DFT results

Within B2GP-PLYP-D3(BJ)//ωB97X-D3(BJ), the gas-phase dissociative ionization e⁻ + Al2Me6 → AlMe3⁺ + AlMe3 + 2 e⁻ (remark: not checked against measurements) is found to have a 0 K thermochemical threshold energy of 9.68 eV.
Within ωB97M-V//ωB97X-D3(BJ), the gas-phase dissociative electron attachment e⁻ + ZrMe4 → ZrMe3⁻ + CH3 (remark: not checked against measurements) is found to have a 0 K thermochemical threshold energy of 2.78 eV.
dissociative electron capture by gaseous PO2(OH) to give PO(OH) + O⁻ was studied in PBE0-D3(BJ)//ωB97X-D3(BJ) (remark: not checked against measurements), where its 0 K thermochemical threshold energy equals 3.55 eV.
the gas-phase dissociative ionization e⁻ + Sn(tBu)(NMe2)2 → Sn(tBu)(NMe2)⁺ + NMe2 + 2 e⁻ was studied in ωB97M-V//ωB97X-D3(BJ) (remark: not checked against measurements), where its 0 K thermochemical threshold energy equals 8.19 eV.
Within CCSD(T)//ωB97X-D3(BJ), the gas-phase ion-pair formation e⁻ + SiEtF2 → SiEtF⁺ + F⁻ + e⁻ (remark: not checked against measurements) is found to have a 0 K thermochemical threshold energy of 10.45 eV.
the electron-attachment-induced fragmentation of vapor-phase B(GeH3)Cl2 into B(GeH3)Cl⁻ and neutral Cl was studied in PBE0-D3(BJ)//ωB97X-D3(BJ) (remark: not checked against measurements; a ground state's spin is unsure), where its 0 K thermochemical threshold energy equals 4.09 eV.
Within ωB97M-V//ωB97X-D3(BJ), O⁻ formation from gaseous SnO(OH)2 by electron-induced ion-pair dissociation, leaving Sn(OH)2⁺ (remark: not checked against measurements; unsure, as CCSD(T) disagrees) is found to have a 0 K thermochemical threshold energy of 10.30 eV.
Within ωB97M-V//ωB97X-D3(BJ), Cl-atom loss on electron ionization of gaseous ZrCl(NH2)2 (products: Zr(NH2)2⁺ + Cl + 2 e⁻) (remark: not checked against measurements) is found to have a 0 K thermochemical threshold energy of 11.45 eV.
the gas-phase dissociative electron attachment e⁻ + GaFCl2 → GaCl2 + F⁻ was studied in CCSD(T)//ωB97X-D3(BJ) (remark: not checked against measurements), where its 0 K thermochemical threshold energy equals 1.94 eV.
the gas-phase ion-pair formation e⁻ + Ti(NMe2)4 → Ti(NMe2)3⁺ + NMe2⁻ + e⁻ was studied in r2SCAN-D4//ωB97X-D3(BJ) (remark: not checked against measurements), where its 0 K thermochemical threshold energy equals 8.33 eV.
Within PBE0-D3(BJ)//ωB97X-D3(BJ), the gas-phase dissociative ionization e⁻ + Al(MeCp)Me2 → AlMe2 + MeCp⁺ + 2 e⁻ (remark: not checked against measurements; a ground state's spin is unsure) is found to have a 0 K thermochemical threshold energy of 11.15 eV.
the gas-phase dissociative ionization e⁻ + SnMeI3 → SnMeI2⁺ + I + 2 e⁻ was studied in PBE0-D3(BJ)//ωB97X-D3(BJ) (remark: not checked against measurements), where its 0 K thermochemical threshold energy equals 9.80 eV.
the gas-phase dissociative electron attachment e⁻ + NbCl4(NHMe) → NbCl4⁻ + NHMe was studied in PBE0-D3(BJ)//ωB97X-D3(BJ) (remark: not checked against measurements), where its 0 K thermochemical threshold energy equals -0.01 eV.
Within CCSD(T)//ωB97X-D3(BJ), dissociative electron capture by gaseous CFCl2 to give CCl2 + F⁻ (remark: not checked against measurements) is found to have a 0 K thermochemical threshold energy of 0.73 eV.
the gas-phase dissociative electron attachment e⁻ + SiCl3(OCH2CF3) → SiCl3⁻ + OCH2CF3 was studied in PBE0-D3(BJ)//ωB97X-D3(BJ) (remark: not checked against measurements), where its 0 K thermochemical threshold energy equals 1.92 eV.
the gas-phase reaction e + TaClBr2 → TaClBr + Br⁺ + 2e was studied in B2GP-PLYP-D3(BJ)//ωB97X-D3(BJ) (remark: not checked against measurements; a ground state's spin is unsure), where its 0 K thermochemical threshold energy equals 15.81 eV.
Within B2GP-PLYP-D3(BJ)//ωB97X-D3(BJ), gas-phase dissociative attachment (e + MoO2(NH2) → NH2⁻ + MoO2) (remark: not checked against measurements) is found to have a 0 K thermochemical threshold energy of 3.58 eV.
the gas-phase ion-pair formation e⁻ + SeH(SMe) → SeH⁻ + SMe⁺ + e⁻ was studied in ωB97M-V//ωB97X-D3(BJ) (remark: not checked against measurements), where its 0 K thermochemical threshold energy equals 9.42 eV.
Within CCSD(T)//ωB97X-D3(BJ), the gas-phase ion-pair formation e⁻ + CF2Br → CF2⁺ + Br⁻ + e⁻ (remark: not checked against measurements) is found to have a 0 K thermochemical threshold energy of 9.45 eV.
Within ωB97M-V//ωB97X-D3(BJ), dissociative electron capture by gaseous TaOF3 to give TaOF2 + F⁻ (remark: not checked against measurements) is found to have a 0 K thermochemical threshold energy of 3.20 eV.
the gas-phase ion-pair formation e⁻ + RuH(CO)2 → RuH(CO)⁻ + CO⁺ + e⁻ was studied in r2SCAN-D4//ωB97X-D3(BJ) (remark: not checked against measurements; a ground state's spin is unsure), where its 0 K thermochemical threshold energy equals 15.04 eV.
the gas-phase ion-pair formation e⁻ + Ir(SiH3)(CO)2 → Ir(CO)2⁻ + SiH3⁺ + e⁻ was studied in B2GP-PLYP-D3(BJ)//ωB97X-D3(BJ) (remark: not checked against measurements), where its 0 K thermochemical threshold energy equals 8.67 eV.
Within ωB97M-V//ωB97X-D3(BJ), Cl⁻ formation from gaseous GaFCl2 by electron-induced ion-pair dissociation, leaving GaFCl⁺ (remark: not checked against measurements) is found to have a 0 K thermochemical threshold energy of 9.14 eV.
the gas-phase dissociative electron attachment e⁻ + AlMe2(SiH3) → AlMe2 + SiH3⁻ was studied in PBE0-D3(BJ)//ωB97X-D3(BJ) (remark: not checked against measurements), where its 0 K thermochemical threshold energy equals 1.60 eV.